First-principles data

HSE06 predicts that La$_2$SiO$_4$Se (space group Pbcm) has a calculated smallest direct gap of 3.83 eV and a bandgap calculated with spin–orbit coupling (SOC) of 3.73 eV.